Simulation summary

## ScCoLa2O6 (P21/c, #14)
PBE results
D_calc: 6.48 g/cm3
E_hull (compound itself excluded from the hull): 6 meV per atom
energy of cohesion: 6.50 eV atom⁻¹